Calculated properties

dangling bond on a silicon atom with two Si and one O nearest neighbors, in the vicinity of the Al₂O₃/Si(001) interface, 0.6 Å into the Si from interface 2, the lower (001) face of Si against Al2O3, total charge 0, reaction: Si-H + H2O → Si-OH + H2 | r2SCAN + transition-state theory with a kT/h prefactor (remark: one path at one site in one model; not checked against measurements) | common logarithm of the forward rate coefficient in s⁻¹, with zero-point correction, at 125 °C: -2.2 | common logarithm of the forward rate coefficient in s⁻¹, with zero-point correction, at 400 °C: 4.2 | log10(k_reverse [s⁻¹]) at 125 °C, incl. ZPE: -5.5 | log10(k_reverse [s⁻¹]) at 400 °C, incl. ZPE: 2.2
regular Si–O bond in the interfacial region of Al₂O₃ on 4H-SiC(0001), 0.0 Å into the amorphous Al2O3 from interface 1, the Si face, (0001), of 4H-SiC against Al2O3, total charge 0, reaction: Si-O + H2 → Si-H + H-O | HISS + transition-state theory with a kT/h prefactor (remark: one path at one site in one model; not checked against measurements) | common logarithm of the forward rate coefficient in s⁻¹, with zero-point correction, at 125 °C: -18.5 | common logarithm of the forward rate coefficient in s⁻¹, with zero-point correction, at 400 °C: -5.4 | log10(k_reverse [s⁻¹]) at 125 °C, incl. ZPE: -2.8 | log10(k_reverse [s⁻¹]) at 400 °C, incl. ZPE: 3.9
threefold-coordinated N with a dangling bond (bonded to two Al and one Ga) near Si₃N₄/Al₀.₂₅Ga₀.₇₅N interfaces on polar Al₀.₂₅Ga₀.₇₅N faces, 0.8 Å into the Al0.25Ga0.75N from interface 2, the N face, (000-1), of Al0.25Ga0.75N against Si3N4, total charge 0, reaction: N-H → bare N + H on a nearby anion | HSE06 + transition-state theory with a kT/h prefactor (remark: one path at one site in one model; not checked against measurements) | common logarithm of the forward rate coefficient in s⁻¹, with zero-point correction, at 125 °C: 3.7 | common logarithm of the forward rate coefficient in s⁻¹, with zero-point correction, at 400 °C: 7.7 | log10(k_reverse [s⁻¹]) at 125 °C, incl. ZPE: 4.6 | log10(k_reverse [s⁻¹]) at 400 °C, incl. ZPE: 8.2
regular Si–O bond in the interfacial region of HfO₂ on Si(001), 0.1 Å into the Si from interface 2, the lower (001) face of Si against HfO2, total charge 0, reaction: Si-O + H2 → Si-H + H-O | r2SCAN+rVV10 + transition-state theory with a kT/h prefactor (remark: one path at one site in one model; not checked against measurements) | common logarithm of the forward rate coefficient in s⁻¹, with zero-point correction, at 125 °C: -16.4 | common logarithm of the forward rate coefficient in s⁻¹, with zero-point correction, at 400 °C: -4.2
C adatom over second-layer C, dangling bond backed by three Si, near the SiO₂ interface on polar 4H-SiC, 0.5 Å into the amorphous SiO2 from interface 1, the Si face, (0001), of 4H-SiC against SiO2, total charge +1, reaction: among the atoms of C-H + H on an anion, a step that breaks C-H and C-H and forms C-C, Si-C and H-H | r2SCAN + transition-state theory with a kT/h prefactor (remark: one path at one site in one model; a more direct path may be much lower; more than one step, with one saddle converged; the same calculation in HSE06 missed its lab check) | common logarithm of the forward rate coefficient in s⁻¹, with zero-point correction, at 125 °C: -21.8 | common logarithm of the forward rate coefficient in s⁻¹, with zero-point correction, at 400 °C: -7.4 | log10(k_reverse [s⁻¹]) at 125 °C, incl. ZPE: 0.8 | log10(k_reverse [s⁻¹]) at 400 °C, incl. ZPE: 6.0
Si2N• dangling-bond center near the nitrided SiO₂/Si(001) interface, 1.9 Å into the amorphous SiO2 from interface 2, total charge +1, reaction: N-H → bare N + H on a nearby anion | HSE06 + transition-state theory with a kT/h prefactor (remark: one path at one site in one model; a carrier stays in the bands, so the reacting atoms have another charge; not checked against measurements) | common logarithm of the forward rate coefficient in s⁻¹, with zero-point correction, at 125 °C: -25.6 | common logarithm of the forward rate coefficient in s⁻¹, with zero-point correction, at 400 °C: -9.6 | log10(k_reverse [s⁻¹]) at 125 °C, incl. ZPE: 6.4 | log10(k_reverse [s⁻¹]) at 400 °C, incl. ZPE: 9.3
threefold-coordinated In atom (two P neighbors, one O neighbor, one dangling bond) near the Al₂O₃/In-terminated InP(001) interface, 0.4 Å into the InP from interface 2, the lower cation-terminated (001) face of InP against Al2O3, total charge 0, reaction: In-H + H2O → In-OH + H2 | r2SCAN+rVV10 + transition-state theory with a kT/h prefactor (remark: one path at one site in one model; an end point may not be fully relaxed; the path dips below its start; not checked against measurements) | common logarithm of the forward rate coefficient in s⁻¹, with zero-point correction, at 125 °C: 4.0 | common logarithm of the forward rate coefficient in s⁻¹, with zero-point correction, at 400 °C: 7.9
oxygen vacancy near the a-Al₂O₃/a-SiO₂ interface, 0.9 Å into the amorphous SiO2 from interface 1, total charge 0, reaction: Si-Si + HF → Si-F + H-Si | HISS + transition-state theory with a kT/h prefactor (remark: one path at one site in one model; not checked against measurements) | common logarithm of the forward rate coefficient in s⁻¹, with zero-point correction, at 125 °C: -11.1 | common logarithm of the forward rate coefficient in s⁻¹, with zero-point correction, at 400 °C: -1.0 | log10(k_reverse [s⁻¹]) at 125 °C, incl. ZPE: -11.6 | log10(k_reverse [s⁻¹]) at 400 °C, incl. ZPE: -1.3
near-interface Ge dangling bond with two O and one Ge back-bonds at GeO₂ on Ge(001) (model 2), 1.1 Å into the amorphous GeO2 from interface 1, total charge 0, reaction: Ge-H → H in one of that atom's back bonds | r2SCAN + transition-state theory with a kT/h prefactor (remark: one path at one site in one model; the bonds that change differ from those named; not checked against measurements) | common logarithm of the forward rate coefficient in s⁻¹, with zero-point correction, at 125 °C: -7.6 | common logarithm of the forward rate coefficient in s⁻¹, with zero-point correction, at 400 °C: 1.0 | log10(k_reverse [s⁻¹]) at 125 °C, incl. ZPE: 1.6 | log10(k_reverse [s⁻¹]) at 400 °C, incl. ZPE: 6.4
near-interface oxygen vacancy in the a-Al₂O₃/ZnO(112̄0) stack, 1.7 Å into the amorphous Al2O3 from interface 1, total charge +2, reaction: H in the O vacancy + H on a nearby anion → the vacancy + H2 | HISS + transition-state theory with a kT/h prefactor (remark: one path at one site in one model; not checked against measurements) | common logarithm of the forward rate coefficient in s⁻¹, with zero-point correction, at 125 °C: 7.2 | common logarithm of the forward rate coefficient in s⁻¹, with zero-point correction, at 400 °C: 9.8 | log10(k_reverse [s⁻¹]) at 125 °C, incl. ZPE: 6.4 | log10(k_reverse [s⁻¹]) at 400 °C, incl. ZPE: 9.3
O vacancy defect near the interface of an amorphous Al₂O₃ film with a β-Ga₂O₃(2̄01) substrate, 6.0 Å into the β-Ga2O3 from interface 1, total charge +2, reaction: H in the O vacancy + H on a nearby anion → the vacancy + H2 | HSE06 + transition-state theory with a kT/h prefactor (remark: one path at one site in one model; not checked against measurements) | common logarithm of the forward rate coefficient in s⁻¹, with zero-point correction, at 125 °C: -0.2 | common logarithm of the forward rate coefficient in s⁻¹, with zero-point correction, at 400 °C: 5.4 | log10(k_reverse [s⁻¹]) at 125 °C, incl. ZPE: 6.1 | log10(k_reverse [s⁻¹]) at 400 °C, incl. ZPE: 9.1
host Si-O bond close to the interface of an amorphous HfO₂ film on amorphous SiO₂, 1.3 Å into the amorphous SiO2 from interface 1, total charge 0, reaction: among the atoms of Si-O + NH3, a step that breaks Hf-O, Hf-O, Si-O, Si-N and N-H and forms Si-N and O-H | r2SCAN+rVV10 + transition-state theory with a kT/h prefactor (remark: one path at one site in one model; a more direct path may be much lower; may include a change elsewhere in the stack; not checked against measurements) | common logarithm of the forward rate coefficient in s⁻¹, with zero-point correction, at 125 °C: -4.5 | common logarithm of the forward rate coefficient in s⁻¹, with zero-point correction, at 400 °C: 2.8 | log10(k_reverse [s⁻¹]) at 125 °C, incl. ZPE: 1.3 | log10(k_reverse [s⁻¹]) at 400 °C, incl. ZPE: 6.3
Si dangling bond back-bonded to three Si atoms near the HfSiO₄/Si(001) interface, 0.5 Å into the Si from interface 2, the lower (001) face of Si against HfSiO4, total charge 0, reaction: Si-Cl + H2O → Si-OH + HCl | HISS + transition-state theory with a kT/h prefactor (remark: one path at one site in one model; more than one step, with one saddle converged; not checked against measurements) | common logarithm of the forward rate coefficient in s⁻¹, with zero-point correction, at 125 °C: -3.8 | common logarithm of the forward rate coefficient in s⁻¹, with zero-point correction, at 400 °C: 3.3
O dangling bond (backed by one Al) near the interface of amorphous Al₂O₃ on monolayer WSe₂, 1.1 Å into the amorphous Al2O3 from interface 2, total charge 0, reaction: O-H + H′2 → O-H′ + HH′ | HSE06+D3(BJ) + transition-state theory with a kT/h prefactor (remark: one path at one site in one model; not checked against measurements) | common logarithm of the forward rate coefficient in s⁻¹, with zero-point correction, at 125 °C: -10.5 | common logarithm of the forward rate coefficient in s⁻¹, with zero-point correction, at 400 °C: -0.7 | log10(k_reverse [s⁻¹]) at 125 °C, incl. ZPE: -10.5 | log10(k_reverse [s⁻¹]) at 400 °C, incl. ZPE: -0.7
SiO₂ on Si₀.₇₅Ge₀.₂₅(001) with the in-plane lattice parameter of the Si₀.₇₅Ge₀.₂₅ fixed to that of Si, Si dangling bond (backed by two Si and one Ge, a centre of the Pb family) near the interface, 0.9 Å into the Si0.75Ge0.25 from interface 1, total charge 0, reaction: Si-H + H2S → Si-SH + H2 | HISS + transition-state theory with a kT/h prefactor (remark: one path at one site in one model; the reactants have a lower arrangement; not checked against measurements) | common logarithm of the forward rate coefficient in s⁻¹, with zero-point correction, at 125 °C: -3.7 | common logarithm of the forward rate coefficient in s⁻¹, with zero-point correction, at 400 °C: 3.3
O-Hf2 dangling bond near the amorphous-HfO₂/monolayer-WS₂ heterointerface, 1.5 Å into the amorphous HfO2 from interface 2, total charge 0, reaction: O-H → bare O + H on a nearby anion | RPBE + transition-state theory with a kT/h prefactor (remark: one path at one site in one model; not checked against measurements) | common logarithm of the forward rate coefficient in s⁻¹, with zero-point correction, at 125 °C: 9.2 | common logarithm of the forward rate coefficient in s⁻¹, with zero-point correction, at 400 °C: 10.9
O-Hf2 dangling bond near the amorphous-HfO₂/monolayer-MoS₂ heterointerface, 1.2 Å into the amorphous HfO2 from interface 1, total charge 0, reaction: O-H → bare O + H on a nearby anion | r2SCAN+rVV10 + transition-state theory with a kT/h prefactor (remark: one path at one site in one model; not checked against measurements) | common logarithm of the forward rate coefficient in s⁻¹, with zero-point correction, at 125 °C: 4.5 | common logarithm of the forward rate coefficient in s⁻¹, with zero-point correction, at 400 °C: 8.1
intact Hf–O bond close to the HfO₂/InP(001) interface with In termination, 3.0 Å into the amorphous HfO2 from interface 1, the upper cation-terminated (001) face of InP against HfO2, total charge 0, reaction: Hf-O + H2 → Hf-H + H-O | RPBE + transition-state theory with a kT/h prefactor (remark: one path at one site in one model; the bonds that change differ from those named; not checked against measurements) | common logarithm of the forward rate coefficient in s⁻¹, with zero-point correction, at 125 °C: 6.5 | common logarithm of the forward rate coefficient in s⁻¹, with zero-point correction, at 400 °C: 9.4 | log10(k_reverse [s⁻¹]) at 125 °C, incl. ZPE: 8.8 | log10(k_reverse [s⁻¹]) at 400 °C, incl. ZPE: 10.7
O vacancy near the interface of amorphous SiO₂ on single-layer MoS₂, 3.2 Å into the amorphous SiO2 from interface 1, total charge +1, reaction: Si-H-Si → Si-Si + H on a nearby anion | r2SCAN+rVV10 + transition-state theory with a kT/h prefactor (remark: one path at one site in one model; not checked against measurements) | common logarithm of the forward rate coefficient in s⁻¹, with zero-point correction, at 125 °C: -14.3 | common logarithm of the forward rate coefficient in s⁻¹, with zero-point correction, at 400 °C: -3.0
intact Hf–O bond close to the HfO₂/GaAs(110) interface, 1.8 Å into the amorphous HfO2 from interface 1, the upper (110) face of GaAs against HfO2, total charge 0, reaction: Hf-O + H2 → Hf-H + H-O | r2SCAN+rVV10 + transition-state theory with a kT/h prefactor (remark: one path at one site in one model; the reactants have a lower arrangement; not checked against measurements) | common logarithm of the forward rate coefficient in s⁻¹, with zero-point correction, at 125 °C: 1.5 | common logarithm of the forward rate coefficient in s⁻¹, with zero-point correction, at 400 °C: 6.4
a regular Si-O bond near the interface of amorphous La2O3 on amorphous SiO2, 2.7 Å into the amorphous SiO2 from interface 1, total charge 0, reaction: Si-O + HCl → Si-Cl + H-O | r2SCAN+rVV10 + transition-state theory with a kT/h prefactor (remark: one path at one site in one model; not checked against measurements) | common logarithm of the forward rate coefficient in s⁻¹, with zero-point correction, at 125 °C: -23.5 | common logarithm of the forward rate coefficient in s⁻¹, with zero-point correction, at 400 °C: -8.4 | log10(k_reverse [s⁻¹]) at 125 °C, incl. ZPE: -28.5 | log10(k_reverse [s⁻¹]) at 400 °C, incl. ZPE: -11.4
missing nitrogen atom near the interface of Al₀.₂₅Ga₀.₇₅N coherently grown on GaN(0001), 0.9 Å into the GaN from interface 2, the N face, (000-1), of GaN against Al0.25Ga0.75N, total charge +2, reaction: H in the N vacancy → the vacancy + H on a nearby anion | HSE06 + transition-state theory with a kT/h prefactor (remark: one path at one site in one model; not checked against measurements) | common logarithm of the forward rate coefficient in s⁻¹, with zero-point correction, at 125 °C: -16.2 | common logarithm of the forward rate coefficient in s⁻¹, with zero-point correction, at 400 °C: -4.1 | log10(k_reverse [s⁻¹]) at 125 °C, incl. ZPE: 3.6 | log10(k_reverse [s⁻¹]) at 400 °C, incl. ZPE: 7.6
normal Al–O bond near the Al₂O₃/Ge interface on the (001) face, 0.9 Å into the amorphous Al2O3 from interface 1, the upper (001) face of Ge against Al2O3, total charge 0, reaction: Al-O + HF → Al-F + H-O | HSE06 + transition-state theory with a kT/h prefactor (remark: one path at one site in one model; a route with other bond changes is lower; not checked against measurements) | common logarithm of the forward rate coefficient in s⁻¹, with zero-point correction, at 125 °C: 0.5 | common logarithm of the forward rate coefficient in s⁻¹, with zero-point correction, at 400 °C: 5.8
oxygen vacancy near the interface of (0001)-oriented GaN with Al₂O₃, 2.7 Å into the amorphous Al2O3 from interface 1, the Ga face, (0001), of GaN against Al2O3, total charge +2, reaction: H in the O vacancy + H on a nearby anion → the vacancy + H2 | HISS + transition-state theory with a kT/h prefactor (remark: one path at one site in one model; not checked against measurements) | common logarithm of the forward rate coefficient in s⁻¹, with zero-point correction, at 125 °C: 10.3 | common logarithm of the forward rate coefficient in s⁻¹, with zero-point correction, at 400 °C: 11.6 | log10(k_reverse [s⁻¹]) at 125 °C, incl. ZPE: 2.8 | log10(k_reverse [s⁻¹]) at 400 °C, incl. ZPE: 7.2
a regular Al-O bond near the interface of Al2O3 on In-terminated InAs(001), 2.4 Å into the amorphous Al2O3 from interface 1, the upper cation-terminated (001) face of InAs against Al2O3, total charge 0, reaction: among the atoms of Al-O + H2, a step that breaks O-Al, O-Al, Al-O, Al-O, Al-O, Al-O and H-H and forms In-H, Al-O, Al-O, O-Al and O-H | HISS + transition-state theory with a kT/h prefactor (remark: one path at one site in one model; a more direct path may be much lower; an end point may not be fully relaxed; HSE06 and r2SCAN have different tops; not checked against measurements) | common logarithm of the forward rate coefficient in s⁻¹, with zero-point correction, at 125 °C: 5.2 | common logarithm of the forward rate coefficient in s⁻¹, with zero-point correction, at 400 °C: 8.6 | log10(k_reverse [s⁻¹]) at 125 °C, incl. ZPE: 8.1 | log10(k_reverse [s⁻¹]) at 400 °C, incl. ZPE: 10.3